With DFT-r2SCAN, we obtain for a Ga atom (bonded to 5 O; 3.78 Å from the defect) at an O vacancy (charge 0; the missing O was bonded to 3 Ga and 1 Zn; nearest metals Ga at 1.4 Å, Ga at 1.8 Å, Ga at 2.4 Å, Zn at 2.5 Å and Ga at 3.7 Å) in amorphous oxide with a metal composition of In:Ga:Zn = 1:4:1 (remark: such values missed their lab check; a learned potential made the glass) a ⁷¹Ga quadrupolar coupling constant C_Q of 11.0 MHz and an electric field gradient asymmetry parameter of 0.68. With LAK on r²SCAN geometries, we obtain for a Ga atom (bonded to 4 O; 3.34 Å from the defect) at interstitial H (charge -1; as a hydroxyl; nearest metals Ga at 2.4 Å, Ga at 2.6 Å, Zn at 2.6 Å, Zn at 2.8 Å and Zn at 3.0 Å) in amorphous Ga-Zn-O with Ga:Zn = 1:2 (remark: such values missed their lab check; a learned potential made the glass; metals trap two of the electrons, and in HSE06 such forms are almost never as stable as charge +1; the sign means little, as η is near 1) a ⁷¹Ga quadrupolar coupling constant C_Q of 23.1 MHz. Calculations on a Ga atom (bonded to 5 O; 3.54 Å from the defect) at an O vacancy holding two H (charge 0; as two H on metals; the missing O was bonded to 3 Ga; nearest metals Ga at 1.7 Å, Ga at 1.9 Å, Ga at 2.1 Å, Zn at 2.9 Å and Ga at 3.0 Å) in amorphous Ga-Zn oxide (Ga:Zn = 5:1) with DFT-r2SCAN (remark: such values missed their lab check; a learned potential made the glass; the sign means little, as η is near 1) yield a ⁷¹Ga quadrupolar coupling constant C_Q of 18.6 MHz and an electric field gradient asymmetry parameter of 0.90. Calculations on a Ga atom (bonded to 4 O at 1.81 to 1.89 Å) in amorphous Ga-Zn oxide (Ga:Zn = 1:1) (defect-free, quenched sample 4) with LAK on r²SCAN geometries (remark: such values missed their lab check; a learned potential made the glass) yield a ⁷¹Ga quadrupolar coupling constant C_Q of 16.7 MHz.